Relaxed structures from a DFT study of a Si vacancy near the interface of SiO2 on Si0.75Ge0.25(110) strained to Si

They can include metastable forms and reference structures, such as a clean host or a free molecule. Learned potentials proposed many of the starting structures, and made any amorphous part.

A periodic cell (Ge24H6O73Si127, charge +1, net moment 1 μB), relaxed in r2SCAN:
230
Lattice="10.8886 0 0 0 11.5491 0 -0.1192 0.8476 31.2664" pbc="T T T"
Si 1.501 0.32 0.628
Si 7.938 2.159 0.649
Si 1.514 4.092 0.554
Si 7.974 6.08 0.632
Si 2.87 6.034 0.691
Si 1.474 7.897 0.662
Si 2.735 9.88 0.717
Si 2.906 2.199 0.79
Si 6.716 8.034 0.847
Si 8.08 9.934 0.812
Si 6.637 0.213 0.866
Si 6.693 4.135 0.851
Si 0.012 0.297 2.518
Si 9.504 2.197 2.476
Si 0.025 4.117 2.467
Si 9.501 6.023 2.474
Ge 0.028 7.945 2.584
Si 9.55 9.917 2.63
Si 4.04 6.04 2.728
Si 4 9.901 2.707
Si 5.362 0.242 2.804
Si 4.06 2.177 2.805
Ge 5.418 4.118 2.832
Ge 5.406 7.989 2.807
Si 1.253 0.266 4.55
Si 8.169 2.186 4.49
Si 1.298 4.154 4.496
Si 8.212 6.037 4.509
Si 6.801 0.277 4.64
Si 2.684 6.038 4.624
Si 1.314 7.934 4.625
Ge 8.206 9.89 4.62
Ge 2.626 2.193 4.663
Si 6.868 4.122 4.686
Si 6.83 7.942 4.689
Ge 2.657 9.893 4.652
Si -0.018 0.226 6.528
Ge 9.503 2.158 6.499
Ge -0.001 4.144 6.511
Si 4.097 6.027 6.528
Si 9.511 6.082 6.479
Si 5.472 0.249 6.582
Ge 4.088 2.2 6.608
Si 5.488 4.132 6.592
Si 0.011 7.954 6.579
Si 5.441 7.963 6.593
Si 4.085 9.899 6.584
Si 9.539 9.866 6.602
Ge 8.142 6.05 8.439
Si 6.803 0.244 8.514
Ge 1.366 0.274 8.481
Si 8.133 2.17 8.513
Si 1.361 4.096 8.485
Si 6.799 4.092 8.535
Ge 2.788 6.011 8.535
Si 1.375 7.961 8.518
Si 6.758 7.995 8.544
Si 2.75 9.854 8.536
Si 8.162 9.88 8.51
Si 2.735 2.22 8.571
Si 9.627 2.18 10.316
Si 0.017 4.112 10.446
Ge 9.539 6.067 10.424
Si 9.512 9.876 10.433
Si 4.05 2.192 10.508
Si 4.172 6.012 10.507
Si 0.036 8.004 10.455
Si 5.445 7.963 10.504
Si 4.038 9.848 10.503
Si -0.016 11.776 10.48
Ge 5.423 11.797 10.468
Ge 5.586 4.016 10.6
Si 2.688 2.2 12.416
Si 1.334 4.12 12.383
Ge 8.148 6.019 12.427
Ge 2.707 6.063 12.374
Si 1.321 8.023 12.427
Si 2.704 9.905 12.447
Ge 8.16 9.89 12.403
Si 1.343 11.828 12.386
Si 6.767 11.825 12.428
Si 6.733 7.976 12.461
Si 7.039 3.906 12.598
Ge 9.194 2.418 13.907
Si 4.053 2.174 14.327
Si 10.827 4.176 14.267
Ge 4.123 6.057 14.34
Si 9.539 6.135 14.335
Si 5.405 11.823 14.337
Ge 10.742 11.925 14.254
Si 5.465 4.044 14.365
Si -0.015 8.037 14.371
Si 5.419 8.037 14.42
Si 4.011 9.922 14.411
Si 9.47 9.915 14.383
Si 1.401 4.101 16.134
Ge 8.18 2.228 16.165
Ge 8.059 6.074 16.208
Si 2.743 2.188 16.267
Si 6.718 4.111 16.324
Si 2.707 6.024 16.251
Si 8.058 9.929 16.267
Si 1.248 11.923 16.267
Si 6.747 11.855 16.253
Ge 1.3 7.99 16.375
Si 6.677 8.037 16.409
Si 2.635 9.976 16.353
Si 9.639 2.352 18.114
Si 0.162 4.221 18.073
Si 9.486 5.961 18.068
Si 4.078 2.193 18.228
Si 3.993 5.998 18.214
Si 9.388 9.983 18.175
Si 5.436 11.821 18.209
Si 10.814 11.836 18.244
Si 5.408 4.125 18.288
Si 10.646 7.987 18.257
Si 5.236 7.97 18.359
Si 3.953 10.019 18.357
O 8.525 2.767 19.258
H 3.156 2.162 19.403
O 8.554 5.519 19.36
O 1.017 4.354 19.49
O 6.41 11.736 19.532
O 3.06 6.012 19.567
O 8.503 10.111 19.562
O 0.839 11.62 19.596
O 6.339 4.136 19.657
O 3.106 10.318 19.748
O 6.037 7.708 19.792
Si 7.935 4.128 19.928
Si 1.875 5.356 20.445
Si 0.251 7.949 20.539
Si 7.403 10.871 20.469
Si 1.746 10.685 20.571
O 0.972 6.568 21.018
O 1.057 9.284 20.98
H 9.815 7.999 21.184
Si 6.071 8.209 21.33
O 6.624 9.73 21.308
O 8.352 4.06 21.462
O 8.071 11.91 21.508
O 2.47 4.53 21.683
O 1.935 11.491 21.943
O 4.593 8.241 22.005
O 6.953 7.222 22.286
O 3.083 2.118 22.589
O 4.93 4.001 22.565
Si 3.338 3.706 22.746
Si 8.737 4.601 22.922
Si 7.687 0.853 23.004
O 6.582 2.023 22.989
O 9.165 6.172 22.962
Si 2.073 0.994 23.164
O 9.977 3.753 23.488
Si 8.083 7.275 23.47
O 0.698 1.702 23.642
Si 6.069 3.431 23.582
Si 4.424 8.351 23.616
O 8.396 8.868 23.649
O 9.015 1.316 23.769
O 7.359 4.393 23.768
O 7.019 11.177 23.786
O 3.178 9.284 23.995
Si 10.207 2.309 24.19
O 4.114 6.873 24.222
O 5.802 8.943 24.246
O 2.927 4.067 24.28
Si 7.217 9.721 24.41
O 2.677 11.786 24.465
H 0.344 9.238 24.892
O 0.769 10.097 24.859
O 5.345 3.294 25.034
O 7.834 6.839 25.034
Si 2.37 10.279 24.988
Si 3.898 3.811 25.563
O 10.127 2.531 25.801
Si 3.609 6.706 25.757
O 2.005 6.962 25.859
O 7.584 9.925 25.972
O 10.291 7.163 26.128
O 9.074 4.883 26.344
O 4.006 5.243 26.323
Si 8.812 6.478 26.279
O 3.276 2.691 26.532
O 2.862 10.036 26.52
H 6.676 12.263 26.496
O 4.369 7.854 26.592
Si 0.806 7.039 26.936
Si 9.468 3.441 26.965
Si 6.77 10.894 27.003
O 5.308 10.28 27.214
Si 4.067 9.281 27.295
O 8.134 2.802 27.64
O 8.132 7.041 27.631
O 1.386 1.314 27.805
O 0.874 5.767 27.905
O 1.015 8.312 27.899
Si 2.661 2.289 27.956
O 10.481 3.586 28.226
O 7.487 10.884 28.454
O 9.876 12.037 28.564
O 2.183 3.636 28.73
O 9.691 9.433 28.731
Si 0.798 4.465 28.833
O 3.748 1.494 28.863
O 3.848 8.886 28.858
Si 7.465 3.359 29.005
O 7.391 4.958 28.951
Si 7.432 6.558 28.995
Si 0.55 12.13 28.972
O 5.943 2.845 29.103
O 5.925 7.153 29.094
Si 0.367 9.188 29.071
Si 8.941 10.82 29.102
O 1.122 10.621 29.151
Si 4.809 2.068 29.933
Si 4.766 7.994 29.855
O 8.321 2.915 30.327
O 8.324 6.994 30.296
O 0.671 1.338 30.406
O 0.557 4.863 30.387
O 0.491 8.514 30.537
O 3.792 6.98 30.67
O 8.868 10.916 30.713
O 5.52 0.906 30.808
O 4.009 3.055 30.94
O 5.511 9.005 30.877
H 3.569 10.746 30.851
H 5.583 5.026 31.016

A periodic cell (Ge24H6O73Si127, charge +2), relaxed in r2SCAN:
230
Lattice="10.8886 0 0 0 11.5491 0 -0.1192 0.8476 31.2664" pbc="T T T"
Si 1.518 4.1 0.545
Si 1.505 0.328 0.615
Si 7.94 2.166 0.637
Si 7.977 6.087 0.625
Si 1.48 7.905 0.649
Si 2.874 6.039 0.68
Si 2.739 9.887 0.702
Si 2.911 2.207 0.78
Si 6.696 4.142 0.841
Si 6.72 8.042 0.839
Si 8.084 9.941 0.803
Si 6.641 0.221 0.859
Si 0.017 0.305 2.506
Si 9.509 2.204 2.462
Si 0.028 4.123 2.457
Si 9.506 6.032 2.466
Ge 0.033 7.952 2.574
Si 9.556 9.925 2.62
Si 4.045 6.048 2.718
Si 4.004 9.909 2.694
Si 5.365 0.249 2.798
Si 4.065 2.186 2.796
Ge 5.423 4.126 2.822
Ge 5.41 7.996 2.799
Si 1.257 0.272 4.537
Si 8.174 2.192 4.473
Si 1.303 4.161 4.483
Si 8.22 6.045 4.5
Si 6.808 0.283 4.629
Si 2.687 6.044 4.612
Si 1.318 7.941 4.614
Ge 2.661 9.899 4.64
Ge 8.211 9.895 4.608
Ge 2.628 2.198 4.653
Si 6.874 4.13 4.675
Si 6.835 7.949 4.679
Si -0.014 0.228 6.517
Ge 9.512 2.164 6.477
Ge 0.005 4.149 6.498
Si 4.1 6.033 6.514
Si 9.519 6.089 6.472
Si 5.475 0.255 6.568
Ge 4.093 2.206 6.595
Si 5.491 4.137 6.576
Si 0.02 7.963 6.571
Si 5.444 7.967 6.582
Si 4.09 9.905 6.57
Si 9.542 9.87 6.59
Ge 8.146 6.052 8.428
Si 6.821 0.248 8.489
Ge 1.368 0.28 8.47
Si 8.141 2.179 8.493
Si 1.364 4.102 8.472
Si 6.798 4.097 8.519
Ge 2.785 6.019 8.515
Si 1.387 7.975 8.515
Si 6.759 7.995 8.531
Si 2.764 9.871 8.526
Si 8.165 9.875 8.497
Si 2.736 2.223 8.554
Si 9.633 2.178 10.287
Ge 5.431 0.291 10.435
Si 0.018 4.108 10.432
Ge 9.542 6.065 10.409
Si 9.525 9.874 10.409
Si 4.03 2.213 10.505
Si 4.151 6.03 10.495
Si 0.044 7.999 10.451
Si 5.45 7.968 10.494
Si 4.048 9.854 10.514
Si -0.01 11.778 10.471
Ge 5.558 4.041 10.567
Si 2.678 2.193 12.417
Si 1.324 4.112 12.375
Ge 8.161 6.019 12.417
Ge 2.699 6.056 12.373
Si 1.319 8.018 12.43
Ge 8.215 9.857 12.406
Si 1.338 11.82 12.387
Si 6.714 7.961 12.465
Si 2.703 9.904 12.45
Si 6.661 11.636 12.451
Si 6.958 3.952 12.571
Ge 9.201 2.333 13.96
Si 4.034 2.188 14.332
Si 10.812 4.142 14.257
Ge 4.101 6.059 14.347
Si 9.527 6.104 14.342
Ge 10.766 11.886 14.277
Si 5.448 4.054 14.378
Si -0.011 8.002 14.38
Si 5.417 8.027 14.433
Si 4.004 9.908 14.418
Si 9.482 9.883 14.412
Si 5.384 11.838 14.395
Si 1.385 4.084 16.138
Ge 8.167 2.221 16.195
Ge 8.053 6.061 16.216
Si 2.738 2.18 16.282
Si 6.704 4.105 16.337
Si 2.693 6.009 16.263
Si 8.054 9.911 16.28
Si 6.75 11.841 16.291
Si 1.256 11.905 16.289
Ge 1.294 7.978 16.391
Si 6.672 8.023 16.423
Si 2.638 9.961 16.377
Si 9.636 2.346 18.139
Si 0.157 4.215 18.086
Si 9.483 5.955 18.077
Si 4.068 2.186 18.247
Si 3.981 5.99 18.227
Si 9.384 9.973 18.189
Si 5.425 11.814 18.238
Si 5.397 4.119 18.307
Si 10.643 7.98 18.274
Si 10.811 11.825 18.26
Si 5.233 7.957 18.376
Si 3.952 10.004 18.382
O 8.518 2.764 19.272
H 3.135 2.153 19.412
O 8.54 5.516 19.357
O 1.02 4.35 19.493
O 6.407 11.74 19.549
O 3.039 6.026 19.568
O 8.49 10.107 19.562
O 0.835 11.607 19.606
O 6.332 4.13 19.668
O 6.038 7.696 19.8
O 3.095 10.3 19.76
Si 7.928 4.128 19.944
Si 1.871 5.353 20.459
Si 7.4 10.869 20.486
Si 0.241 7.941 20.564
Si 1.74 10.676 20.591
O 0.957 6.556 21.032
O 1.046 9.277 20.997
H 9.798 7.993 21.189
Si 6.069 8.2 21.342
O 6.615 9.724 21.308
O 8.355 4.069 21.471
O 8.079 11.905 21.514
O 2.483 4.526 21.682
O 4.589 8.231 22.006
O 1.937 11.492 21.951
O 6.958 7.217 22.288
O 3.092 2.117 22.586
O 4.94 4.001 22.567
Si 3.349 3.704 22.751
Si 8.744 4.606 22.935
Si 7.696 0.854 23.012
O 6.597 2.029 22.988
O 9.172 6.176 22.969
Si 2.082 0.998 23.172
O 9.985 3.753 23.488
Si 8.086 7.277 23.477
O 0.709 1.708 23.645
Si 6.079 3.432 23.588
Si 4.421 8.35 23.619
O 8.395 8.872 23.648
O 9.029 1.312 23.769
O 7.366 4.397 23.777
O 7.021 11.18 23.788
O 3.175 9.284 23.993
Si 10.216 2.31 24.193
O 4.117 6.872 24.225
O 5.802 8.945 24.239
O 2.935 4.066 24.282
Si 7.216 9.723 24.412
O 2.688 11.787 24.468
H 0.332 9.259 24.917
O 0.769 10.11 24.853
O 5.352 3.292 25.037
O 7.835 6.843 25.038
Si 2.371 10.281 24.988
Si 3.907 3.812 25.567
O 10.132 2.533 25.802
Si 3.615 6.706 25.762
O 2.011 6.961 25.863
O 7.58 9.925 25.974
O 10.296 7.171 26.123
O 9.083 4.889 26.34
O 4.015 5.243 26.326
Si 8.819 6.483 26.278
H 6.677 0.719 26.493
O 3.283 2.692 26.534
O 2.859 10.033 26.52
O 4.375 7.858 26.593
Si 0.809 7.044 26.935
Si 9.472 3.446 26.962
Si 6.767 10.9 27.002
O 5.304 10.29 27.215
Si 4.068 9.285 27.293
O 8.134 2.811 27.633
O 8.142 7.046 27.632
O 1.387 1.319 27.801
O 0.87 5.775 27.909
O 1.017 8.319 27.896
Si 2.661 2.294 27.955
O 10.481 3.588 28.227
O 7.484 10.89 28.455
O 9.875 12.044 28.558
O 2.184 3.641 28.73
O 9.689 9.438 28.729
Si 0.797 4.469 28.829
O 3.743 1.498 28.868
O 3.848 8.891 28.858
Si 7.467 3.366 28.997
O 7.394 4.965 28.957
Si 7.438 6.565 28.992
Si 0.548 12.137 28.965
O 5.946 2.85 29.099
O 5.934 7.163 29.095
Si 0.366 9.194 29.065
Si 8.94 10.828 29.095
O 1.12 10.629 29.153
Si 4.771 8 29.85
Si 4.811 2.075 29.928
O 8.323 2.918 30.321
O 8.331 7.002 30.295
O 0.669 1.347 30.401
O 0.556 4.867 30.387
O 0.49 8.519 30.534
O 3.8 6.983 30.667
O 8.872 10.926 30.708
O 5.52 0.913 30.808
H 3.579 10.755 30.842
O 4.019 3.065 30.94
O 5.509 9.011 30.878
H 5.581 5.037 31.011

A periodic cell (Ge24H6O73Si127, charge -2), relaxed in r2SCAN:
230
Lattice="10.8886 0 0 0 11.5491 0 -0.1192 0.8476 31.2664" pbc="T T T"
Si 1.496 0.34 0.646
Si 1.513 4.117 0.56
Si 7.985 6.097 0.637
Si 7.946 2.18 0.654
Si 2.868 6.059 0.7
Si 1.465 7.92 0.683
Si 2.733 9.9 0.734
Si 2.903 2.221 0.791
Si 8.082 9.952 0.829
Si 6.641 0.234 0.868
Si 6.696 4.156 0.858
Si 6.722 8.049 0.862
Si 0.017 0.32 2.536
Si 9.502 2.219 2.48
Si 0.027 4.14 2.467
Si 9.499 6.042 2.468
Ge 0.019 7.968 2.599
Si 9.542 9.945 2.647
Si 4.035 6.066 2.731
Si 3.997 9.923 2.72
Si 5.356 0.267 2.796
Si 4.05 2.2 2.805
Ge 5.411 4.139 2.831
Ge 5.404 8.012 2.814
Si 8.161 2.212 4.493
Si 1.293 4.176 4.504
Si 8.209 6.06 4.5
Si 1.259 0.285 4.578
Si 6.774 0.313 4.647
Si 2.681 6.063 4.63
Si 1.306 7.96 4.641
Ge 8.18 9.925 4.632
Ge 2.629 2.224 4.675
Si 6.858 4.153 4.686
Si 6.83 7.956 4.696
Ge 2.666 9.905 4.673
Si 10.851 0.261 6.532
Ge 9.471 2.194 6.508
Ge -0.023 4.188 6.496
Si 4.085 6.063 6.548
Si 9.461 6.106 6.487
Si 5.42 0.273 6.586
Ge 4.07 2.267 6.648
Si 5.512 4.186 6.619
Si 5.493 7.955 6.639
Si 10.856 7.978 6.568
Si 4.096 9.879 6.616
Si 9.515 9.901 6.607
Ge 1.357 0.29 8.489
Si 6.77 0.27 8.492
Si 8.095 2.191 8.482
Si 1.224 4.179 8.548
Si 6.886 4.201 8.53
Ge 2.671 6.08 8.498
Si 2.701 9.851 8.527
Si 8.134 9.906 8.521
Si 2.643 2.292 8.571
Si 6.873 7.921 8.579
Si 1.237 7.997 8.562
Ge 8.474 6.054 8.678
Si 9.468 2.177 10.392
Ge 10.496 4.333 10.404
Si 4.076 6.094 10.43
Si 10.631 7.867 10.429
Si 9.531 9.911 10.417
Si -0.039 11.83 10.44
Ge 5.372 11.828 10.445
Si 4.012 2.253 10.467
Ge 5.46 4.156 10.461
Si 5.472 7.973 10.481
Si 4.041 9.848 10.471
Ge 8.467 6.043 12.117
Si 8.101 2.195 12.307
Si 1.206 4.168 12.285
Ge 2.626 6.092 12.326
Si 1.206 8.023 12.32
Si 1.354 11.827 12.344
Si 2.626 2.254 12.361
Si 6.886 4.196 12.383
Si 6.861 7.897 12.388
Si 2.67 9.878 12.394
Ge 8.143 9.902 12.367
Si 6.756 11.839 12.398
Ge 9.52 2.236 14.226
Si 4.048 2.218 14.257
Si 5.454 4.105 14.269
Si 0.001 4.183 14.297
Ge 4.096 6.084 14.288
Si 9.501 6.076 14.279
Si -0.038 7.978 14.332
Si 5.474 8.019 14.33
Si 4.043 9.901 14.342
Ge 0.011 11.793 14.329
Si 5.384 11.838 14.298
Si 9.481 9.873 14.354
Si 1.462 4.111 16.141
Si 2.789 2.186 16.233
Ge 8.195 2.208 16.247
Si 6.732 4.109 16.234
Si 2.736 6.049 16.239
Ge 8.076 6.068 16.189
Si 8.072 9.923 16.243
Si 6.742 11.843 16.229
Ge 1.31 7.987 16.331
Si 2.73 9.923 16.344
Si 1.37 11.857 16.305
Si 6.686 8.028 16.364
Si 9.515 5.949 18.043
Si 0.191 4.207 18.051
Si 9.411 9.988 18.147
Si 4.115 2.192 18.191
Si 9.667 2.337 18.151
Si 5.448 4.118 18.203
Si 4.034 5.997 18.182
Si 10.665 7.987 18.222
Si -0.023 11.825 18.229
Si 5.453 11.809 18.194
Si 5.286 7.956 18.341
Si 4.003 9.985 18.358
H 3.193 2.186 19.369
O 8.653 2.756 19.397
O 8.634 5.511 19.385
O 1.028 4.348 19.494
O 6.431 11.746 19.532
O 6.399 4.117 19.569
O 3.113 5.98 19.556
O 8.545 10.131 19.561
O 0.848 11.607 19.623
O 3.124 10.284 19.747
O 6.101 7.687 19.787
Si 7.973 4.132 19.921
Si 1.906 5.353 20.413
Si 7.431 10.878 20.448
Si 0.275 7.942 20.498
Si 1.768 10.662 20.56
O 1.02 6.573 20.999
O 1.068 9.273 20.998
H 9.849 7.968 21.172
Si 6.116 8.207 21.305
O 6.663 9.731 21.304
O 8.231 4.124 21.5
O 8.08 11.911 21.517
O 2.492 4.535 21.676
O 1.97 11.473 21.945
O 4.64 8.238 21.997
O 6.988 7.23 22.291
O 3.096 2.121 22.595
O 4.95 4.002 22.583
Si 3.351 3.712 22.733
Si 8.718 4.605 22.937
Si 7.695 0.846 23.006
O 6.597 2.024 23.023
O 9.187 6.164 23.008
Si 2.084 0.988 23.148
O 9.965 3.726 23.445
Si 8.108 7.286 23.474
O 0.704 1.692 23.633
Si 6.082 3.433 23.607
Si 4.46 8.351 23.601
O 8.431 8.88 23.653
O 9.024 1.287 23.79
O 7.372 4.385 23.84
O 7.015 11.174 23.788
O 3.224 9.3 23.982
Si 10.21 2.301 24.177
O 4.123 6.88 24.214
O 2.93 4.077 24.268
O 5.835 8.927 24.255
Si 7.241 9.721 24.408
O 2.682 11.793 24.465
H 0.396 9.198 24.807
O 0.798 10.069 24.833
O 7.836 6.866 25.04
Si 2.396 10.279 24.971
O 5.335 3.293 25.051
Si 3.886 3.818 25.56
Si 3.609 6.72 25.747
O 10.132 2.556 25.785
O 2.006 6.992 25.843
O 7.616 9.934 25.967
O 10.294 7.182 26.125
O 9.084 4.904 26.337
O 3.991 5.253 26.314
Si 8.814 6.499 26.283
H 6.705 0.72 26.485
O 3.252 2.701 26.52
O 2.876 10.041 26.507
O 4.374 7.861 26.584
Si 0.811 7.057 26.932
Si 9.472 3.459 26.959
Si 6.792 10.901 26.994
O 5.325 10.289 27.167
Si 4.083 9.292 27.286
O 8.137 2.82 27.628
O 8.132 7.064 27.628
O 1.38 1.327 27.805
O 0.892 5.768 27.872
O 1.02 8.319 27.902
Si 2.658 2.298 27.958
O 10.489 3.605 28.213
O 7.494 10.886 28.447
O 9.875 12.046 28.561
O 2.187 3.651 28.718
O 9.698 9.446 28.719
O 3.757 1.505 28.843
Si 0.805 4.484 28.831
O 3.87 8.916 28.846
O 7.383 4.975 28.902
Si 7.459 3.377 28.998
Si 7.423 6.574 28.994
Si 0.548 12.143 28.98
O 5.935 2.863 29.074
O 5.914 7.166 29.073
Si 0.372 9.201 29.078
O 1.126 10.634 29.126
Si 8.944 10.828 29.111
Si 4.811 2.085 29.93
Si 4.772 8.015 29.862
O 8.314 2.941 30.312
O 8.317 7.005 30.282
O 0.671 1.349 30.405
O 0.564 4.897 30.37
O 0.493 8.536 30.537
O 3.778 7.013 30.655
O 8.867 10.92 30.712
O 5.537 0.927 30.786
O 3.997 3.068 30.917
O 5.535 9.022 30.863
H 3.551 10.765 30.853
H 5.611 5.042 30.996

A periodic cell (Ge24H6O73Si127, charge -4), relaxed in r2SCAN:
230
Lattice="10.8886 0 0 0 11.5491 0 -0.1192 0.8476 31.2664" pbc="T T T"
Si 1.509 4.106 0.588
Si 1.492 0.335 0.67
Si 7.961 2.171 0.665
Si 2.867 6.048 0.718
Si 7.977 6.085 0.664
Si 1.466 7.91 0.698
Si 2.903 2.214 0.813
Si 2.732 9.894 0.756
Si 8.077 9.946 0.847
Si 6.643 0.235 0.882
Si 6.697 4.137 0.875
Si 6.717 8.043 0.88
Si 9.489 2.215 2.5
Si 0.024 4.126 2.497
Si 9.497 6.03 2.5
Si 0.007 0.32 2.55
Ge 0.017 7.96 2.61
Si 3.994 9.92 2.745
Si 9.541 9.938 2.66
Si 5.364 0.261 2.817
Si 4.05 2.193 2.824
Si 4.028 6.052 2.752
Ge 5.399 8.002 2.831
Ge 5.417 4.132 2.854
Si 8.207 6.045 4.543
Si 1.23 0.288 4.605
Si 8.201 2.201 4.551
Si 1.272 4.162 4.553
Si 6.796 0.315 4.663
Ge 2.622 2.21 4.692
Si 6.87 4.122 4.708
Si 2.668 6.045 4.652
Si 1.305 7.952 4.658
Si 6.831 7.95 4.715
Ge 2.648 9.919 4.691
Ge 8.188 9.917 4.653
Si 9.504 6.075 6.522
Si 5.496 0.278 6.631
Si 10.842 0.29 6.579
Ge 4.088 2.216 6.644
Si 5.507 4.138 6.628
Ge 10.857 4.114 6.571
Si 4.089 6.028 6.559
Si 5.431 7.974 6.615
Si 10.854 7.984 6.591
Si 4.102 9.922 6.617
Si 9.524 9.914 6.633
Ge 9.38 2.173 6.679
Si 6.884 0.381 8.537
Si 6.866 3.998 8.542
Ge 2.675 6.012 8.508
Ge 8.126 6.035 8.487
Si 1.348 8.001 8.512
Si 6.785 8.012 8.549
Si 2.712 9.908 8.528
Ge 1.275 0.286 8.596
Si 2.666 2.222 8.557
Si 1.253 4.081 8.619
Si 8.147 9.939 8.551
Si 8.386 2.197 8.948
Si 10.592 3.676 10.412
Ge 9.655 5.946 10.403
Si 4.085 6.076 10.433
Si -0.034 8.035 10.43
Si 9.599 10.027 10.418
Si 10.593 0.658 10.456
Si 4.018 2.201 10.468
Ge 5.437 4.121 10.462
Si 5.423 7.989 10.479
Si 4.044 9.877 10.473
Ge 5.43 11.819 10.451
Si 8.377 2.186 11.843
Si 1.24 4.074 12.223
Si 1.28 11.817 12.243
Ge 2.634 6.026 12.321
Ge 8.134 6.02 12.327
Ge 8.156 9.936 12.338
Si 6.865 0.405 12.366
Si 2.643 2.184 12.375
Si 6.879 3.979 12.365
Si 1.316 8.023 12.372
Si 6.778 7.994 12.413
Si 2.68 9.931 12.397
Ge 9.457 2.219 14.05
Si 0.003 4.12 14.227
Si 4.062 2.174 14.262
Si 5.459 4.059 14.258
Ge 4.111 6.05 14.278
Si 9.535 6.048 14.258
Si -0.041 7.981 14.312
Si 4.05 9.938 14.345
Si 9.492 9.885 14.329
Ge 0.011 11.815 14.281
Si 5.449 11.84 14.261
Si 5.423 8.033 14.355
Si 1.447 4.097 16.102
Si 2.78 2.171 16.222
Ge 8.231 2.195 16.165
Si 6.75 4.081 16.217
Si 2.736 6.025 16.223
Ge 8.085 6.052 16.164
Si 8.084 9.915 16.227
Si 6.763 11.84 16.219
Ge 1.316 7.972 16.312
Si 2.715 9.93 16.333
Si 1.346 11.854 16.284
Si 6.695 8.021 16.354
Si 0.192 4.193 18.023
Si 9.519 5.937 18.023
Si 9.663 2.329 18.106
Si 9.412 9.981 18.132
Si 4.119 2.185 18.172
Si 5.459 4.108 18.181
Si 4.038 5.981 18.161
Si 10.665 7.979 18.204
Si -0.026 11.824 18.213
Si 5.458 11.8 18.172
Si 5.283 7.948 18.32
Si 3.997 9.982 18.338
H 3.223 2.182 19.374
O 8.641 2.743 19.36
O 8.633 5.503 19.372
O 1.032 4.337 19.476
O 6.41 11.729 19.542
O 6.392 4.113 19.571
O 3.137 5.956 19.56
O 8.541 10.118 19.555
O 0.837 11.604 19.624
O 3.127 10.282 19.746
O 6.087 7.677 19.786
Si 7.972 4.118 19.89
Si 1.908 5.342 20.389
Si 7.425 10.863 20.433
Si 0.278 7.931 20.471
Si 1.763 10.653 20.542
O 1.029 6.566 20.983
O 1.068 9.262 20.989
H 9.862 7.952 21.171
Si 6.109 8.199 21.296
O 6.67 9.716 21.313
O 8.246 4.1 21.477
O 8.076 11.893 21.514
O 2.471 4.524 21.673
O 1.957 11.455 21.945
O 4.635 8.237 22.002
O 6.97 7.217 22.298
O 3.079 2.109 22.599
O 4.934 3.987 22.572
Si 3.333 3.702 22.723
Si 8.711 4.59 22.913
Si 7.684 0.832 22.994
O 6.58 2.006 23.012
O 9.175 6.15 23.001
Si 2.068 0.971 23.14
O 9.956 3.719 23.445
Si 8.098 7.271 23.471
O 0.687 1.675 23.634
Si 6.07 3.419 23.589
Si 4.457 8.343 23.602
O 8.424 8.864 23.653
O 9.005 1.286 23.789
O 7.361 4.371 23.814
O 7.01 11.163 23.789
O 3.22 9.289 23.991
Si 10.196 2.294 24.176
O 4.115 6.871 24.215
O 2.922 4.068 24.263
O 5.828 8.918 24.266
Si 7.237 9.709 24.405
O 2.667 11.783 24.464
H 0.401 9.175 24.822
O 0.796 10.048 24.852
O 5.33 3.283 25.038
O 7.831 6.852 25.041
Si 2.394 10.27 24.978
Si 3.881 3.804 25.552
Si 3.6 6.706 25.747
O 10.12 2.548 25.784
O 1.996 6.968 25.848
O 7.621 9.923 25.963
O 10.287 7.176 26.125
O 9.081 4.897 26.337
O 3.99 5.239 26.308
Si 8.806 6.492 26.289
O 3.252 2.685 26.513
O 2.885 10.038 26.511
H 6.698 12.25 26.481
O 4.361 7.847 26.585
Si 0.801 7.051 26.939
Si 9.464 3.451 26.964
Si 6.798 10.885 26.995
O 5.334 10.263 27.168
Si 4.084 9.278 27.295
O 8.126 2.813 27.623
O 8.129 7.059 27.635
O 1.377 1.325 27.804
O 0.867 5.771 27.891
O 1.02 8.324 27.89
Si 2.656 2.293 27.957
O 10.486 3.598 28.211
O 7.504 10.879 28.442
O 9.879 12.04 28.57
O 2.185 3.657 28.694
O 9.705 9.443 28.72
O 3.756 1.502 28.84
Si 0.797 4.476 28.844
O 7.383 4.969 28.886
O 3.87 8.903 28.851
Si 7.445 3.371 28.999
Si 7.42 6.566 29.008
Si 0.554 12.14 28.99
O 5.916 2.869 29.06
O 5.91 7.158 29.072
Si 0.379 9.197 29.082
O 1.134 10.63 29.115
Si 8.949 10.822 29.124
Si 4.806 2.087 29.937
Si 4.772 8.004 29.878
O 8.3 2.926 30.301
O 8.31 6.992 30.296
O 0.687 1.346 30.408
O 0.565 4.876 30.382
O 0.508 8.527 30.533
O 3.775 7.002 30.661
O 8.86 10.908 30.718
O 5.544 0.935 30.785
O 3.978 3.068 30.909
O 5.541 9.015 30.862
H 3.54 10.762 30.864
H 5.625 5.031 31.001
